At the r2SCAN+rVV10 level, K₄CdBi₂ (space group R-3m, rhombohedral) shows a density of 3.55 g/cm3, a formation energy with respect to competing phases of 17 meV/atom and a cohesive energy of 1.90 eV atom⁻¹. At the r²SCAN level, Ti3Os (space group Fm-3m) shows a density of 8.82 g/cm3, a cohesive energy of 5.97 eV atom⁻¹ and a Fermi-level density of states of 0.533 per eV per atom. At the r2SCAN+rVV10 level, MgCuAl (space group Pnma) shows a density of 3.98 g/cm3, a formation energy with respect to competing phases of 48 meV/atom, a cohesive energy of 3.39 eV atom⁻¹ and a Fermi-level density of states of 0.30 per eV per atom. According to r2SCAN+D4, zircon-type scandium phosphate (space group I4₁/amd, tetragonal) has a density of 3.73 g/cm3 and a formation energy with respect to competing phases of -170 meV/atom. In the lab, it shows a density of 3.71 g/cm³ (pretulite, calculated from X-ray cell). According to r²SCAN, Sr₂IrN₂ (space group I4/mmm, tetragonal) has a density of 6.88 g/cm3, a cohesive energy of 4.77 eV atom⁻¹ and a Fermi-level density of states of 0.473 per eV per atom. At the r²SCAN level, Ta₆Cu₄Ga₃ (space group P2₁2₁2₁, orthorhombic) shows a density of 13.30 g/cm3, a formation energy with respect to competing phases of 5 meV/atom, a cohesive energy of 5.73 eV atom⁻¹ and a Fermi-level density of states of 0.51 per eV per atom. At the r²SCAN level, BiMgO₂Cl (space group Cmcm, orthorhombic) shows a density of 5.73 g/cm3, a formation energy with respect to competing phases of 121 meV/atom and a cohesive energy of 4.11 eV atom⁻¹. According to r2SCAN+rVV10, LaMgPd₂ (space group Fm-3m, cubic) has a density of 7.49 g/cm3, a formation energy with respect to competing phases of 129 meV/atom, a cohesive energy of 4.36 eV atom⁻¹ and a Fermi-level density of states of 0.53 per eV per atom. At the r²SCAN level, NdRu2B2 (space group Fddd) shows a density of 8.26 g/cm3, a formation energy with respect to competing phases of -61 meV/atom and a Fermi-level density of states of 0.38 per eV per atom. According to GGA-PBEsol, NaTiF₅ (space group Immm, orthorhombic) has a density of 2.63 g/cm3. According to r²SCAN, rhodium vanadate (RhVO₄) (space group Cmcm, orthorhombic) has a density of 5.02 g/cm3, a formation energy with respect to competing phases of -41 meV/atom and a cohesive energy of 5.44 eV atom⁻¹. At the r2SCAN+rVV10 level, vacancy-ordered double perovskite Rb₂HfBr₆ (space group Fm-3m, cubic) shows a density of 4.66 g/cm3, a formation energy with respect to competing phases of -83 meV/atom and a cohesive energy of 3.78 eV atom⁻¹. According to r2SCAN+rVV10, CsLuInAsTe₂ (space group Cmcm, orthorhombic) has a density of 6.15 g/cm3, a formation energy with respect to competing phases of 51 meV/atom and a cohesive energy of 3.81 eV atom⁻¹. At the optB86b-vdW level, lutetium oxyiodide (LuOI) (space group P4/nmm, tetragonal) shows a density of 7.76 g/cm3 and a formation energy with respect to competing phases of -87 meV/atom. At the r2SCAN+D4 level, Cd₃Se₂Br₂ (space group Pmc2₁, orthorhombic) shows a density of 4.99 g/cm3. According to r²SCAN, Sr₈Al₁₂O₂₁Te₂ (space group Pm, monoclinic) has a density of 3.37 g/cm3 and a cohesive energy of 5.84 eV atom⁻¹. At the r2SCAN+rVV10 level, LaBrCl (space group I4mm) shows a density of 5.22 g/cm3, a formation energy with respect to competing phases of 41 meV/atom, a cohesive energy of 4.62 eV atom⁻¹ and a Fermi-level density of states of 0.31 per eV per atom. At the optB86b-vdW level, Sn(NH2)I (space group Immm) shows a density of 3.88 g/cm3 and a formation energy with respect to competing phases of 24 meV/atom. According to r²SCAN, LaIr₃In₂ (space group P6/mmm, hexagonal) has a density of 13.04 g/cm3, a formation energy with respect to competing phases of 145 meV/atom, a cohesive energy of 5.40 eV atom⁻¹ and a Fermi-level density of states of 0.72 per eV per atom. At the r²SCAN level, scandium(III) selenide (Sc₂Se₃) (space group R3m, rhombohedral) shows a density of 4.48 g/cm3, a formation energy with respect to competing phases of 71 meV/atom and a cohesive energy of 5.03 eV atom⁻¹. As measured, Sc2Se3 (Fddd) has a cohesive energy of 4.91 eV per atom (heats of formation). As measured, Sc2Se3 (Sc2S3 type, orthorhombic, Fddd) has a density of 4.55 g/cm³ (298 K). According to r²SCAN, YbPb2 (space group Cmmm) has a density of 11.34 g/cm3, a formation energy with respect to competing phases of 22 meV/atom, a cohesive energy of 3.02 eV atom⁻¹ and a Fermi-level density of states of 0.62 per eV per atom. At the r²SCAN level, lead sulfite (PbSO₃) (space group P2₁/m, monoclinic) shows a density of 6.47 g/cm3, a formation energy with respect to competing phases of 100 meV/atom and a cohesive energy of 4.25 eV atom⁻¹. Experimentally, it has a density of 6.456 g/cm³ (scotlandite, calculated from X-ray cell). According to r2SCAN+U, Fe3O4 (space group Imma) has a density of 5.11 g/cm3 and a formation energy with respect to competing phases of -26 meV/atom. Measurements on Fe3O4 (magnetite, Fd-3m) find a density of 5.17 g/cm³ (specific gravity). According to r²SCAN, Cs₂IrBr₆ (space group Fm-3m, cubic) has a density of 5.02 g/cm3 and a cohesive energy of 3.00 eV atom⁻¹. At the r²SCAN level, Tm₂Ag₄Zn₃ (space group C2/m, monoclinic) shows a density of 9.88 g/cm3, a formation energy with respect to competing phases of -34 meV/atom and a Fermi-level density of states of 0.48 per eV per atom. At the r2SCAN+rVV10 level, Na2MgPb (space group P63/mmc) shows a density of 4.11 g/cm3, a cohesive energy of 2.03 eV atom⁻¹ and a Fermi-level density of states of 0.02 per eV per atom. According to r²SCAN, CeNiAsN (space group P4/nmm, tetragonal) has a density of 7.33 g/cm3, a formation energy with respect to competing phases of -60 meV/atom, a cohesive energy of 5.21 eV atom⁻¹ and a Fermi-level density of states of 0.56 per eV per atom. According to r2SCAN+rVV10, Sb2I3Cl3 (space group R3) has a density of 3.96 g/cm3 and a cohesive energy of 2.42 eV atom⁻¹. At the r2SCAN+rVV10 level, Li₆Ba₂Au (space group Cmcm, orthorhombic) shows a density of 3.39 g/cm3, a formation energy with respect to competing phases of 13 meV/atom, a cohesive energy of 2.16 eV atom⁻¹ and a Fermi-level density of states of 0.51 per eV per atom. According to r²SCAN, CaMgPb₂ (space group P4/mmm, tetragonal) has a density of 7.25 g/cm3, a formation energy with respect to competing phases of 55 meV/atom, a cohesive energy of 2.75 eV atom⁻¹ and a Fermi-level density of states of 0.39 per eV per atom. At the r²SCAN level, LaRu₂B₂ (space group Fddd, orthorhombic) shows a density of 7.97 g/cm3, a formation energy with respect to competing phases of -64 meV/atom, a cohesive energy of 6.37 eV atom⁻¹ and a Fermi-level density of states of 0.38 per eV per atom. At the GGA-PBEsol level, Hf₃C₂As (space group P6₃/mmc, hexagonal) shows a density of 12.25 g/cm3 and a Fermi-level density of states of 0.36 per eV per atom.